Simulation summary

According to r2SCAN+rVV10//rev-vdW-DF2, the reaction Ti(N(CH3)2)2Cl2* + H* → Ti(N(CH3)2)2Cl* + HCl* on Al-terminated γ-TiAl(110) precovered with 6.6 H per nm² (1.37 nm² cell) (remark: the same calculation in rev-vdW-DF2 missed its lab check on clean surfaces' barriers; the layer has a lower arrangement that the search missed; the layer rearranges into a lower form than its reference; only an estimate, as no saddle converged; the slab's lower magnetic state isn't used) has a change in transition-state energy from the clean surface, with both energies relative to the gas of -0.38 eV.

At the rev-vdW-DF2 level, NH<sub>3</sub>* → NH<sub>2</sub>* + H*, Ru(10-15), 2.4 Me-amd nm⁻² precoverage (1.69 nm² cell, Me-amd: N,N'-dimethylacetamidinate) (remark: this method missed its lab check on clean surfaces' barriers; the clean surface's cell may differ in width) shows a change in transition-state energy from the clean surface, with both energies relative to the gas of 0.70 eV.

At the optB88-vdW//rev-vdW-DF2 level, the reaction Rh(acac)(cod)* → Rh(cyclo[CH2CH2CHCHCH2CHCHCH])(acac)* + H* on Rh(111) precovered with 15.9 Zn per nm² (1.57 nm² cell, acac: acetylacetonate, cod: 1,5-cyclooctadiene) (remark: the same calculation in rev-vdW-DF2 missed its lab check on clean surfaces' barriers; it binds differently on the clean surface) shows a change in transition-state energy from the clean surface, with both energies relative to the gas of 2.37 eV.

At the RPBE//rev-vdW-DF2 level, the reaction RhF6* → RhF5* + F* on Si-terminated MnP-type RhSi(011) (axes b < a < c) precovered with 3.8 N(CH3)2 per nm² (1.58 nm² cell) (remark: the layer rearranges into a higher form than its reference, and a lower one may exist; the clean surface's value is doubtful) shows a change in transition-state energy from the clean surface, with both energies relative to the gas of 0.02 eV.

At the RPBE//rev-vdW-DF2 level, the reaction Mo(CH<sub>3</sub>NCH<sub>2</sub>)* → Mo* + CH<sub>3</sub>NCH<sub>2</sub>* on Si-terminated Mo<sub>3</sub>Si(110) precovered with 17.7 Si per nm² (1.35 nm² cell) (remark: the barrier may be too high, as the path starts above the reactants' lowest state; the search may have missed a lower arrangement of the layer; only an estimate, as no saddle converged) shows a change in transition-state energy from the clean surface, with both energies relative to the gas of -0.34 eV.

According to r2SCAN+rVV10//rev-vdW-DF2, the reaction Ir(EtCp)(chd)* → Ir(EtCp)* + chd* on Ir(111) precovered with 3.7 NH per nm² (1.61 nm² cell, chd: 1,3-cyclohexadiene) (remark: the same calculation in rev-vdW-DF2 missed its lab check on clean surfaces' barriers; the layer has a lower arrangement that the search missed; the search may have missed a lower arrangement of the layer; the clean surface's value is doubtful; DFT didn't follow the whole path; it binds differently on the clean surface) has a change in transition-state energy from the clean surface, with both energies relative to the gas of 1.55 eV.

According to optB88-vdW//rev-vdW-DF2, the reaction MoO2(acac)2* + O* → MoO2(CH3C(O)CC(CH3)O)(acac)* + OH* on Mo(110) precovered with 9.1 O per nm² (1.75 nm² cell, acac: acetylacetonate) (remark: the same calculation in rev-vdW-DF2 missed its lab check on clean surfaces' barriers; the clean surface's cell may differ in width) has a change in transition-state energy from the clean surface, with both energies relative to the gas of 1.91 eV.

At the r2SCAN+rVV10//rev-vdW-DF2 level, H transfer to the surface (Si<sub>2</sub>H<sub>6</sub>* → SiH<sub>3</sub>SiH<sub>2</sub>* + H*) on the Si-terminated (112) slab of tetragonal WSi<sub>2</sub> with a preadsorbed O layer of 12.9 atoms nm⁻² (1.24 nm² cell) (remark: the same calculation in rev-vdW-DF2 missed its lab check on clean surfaces' barriers; the surface itself rearranges; may include a further rebuilding of the surface; it binds differently on the clean surface) shows a change in transition-state energy from the clean surface, with both energies relative to the gas of 0.71 eV.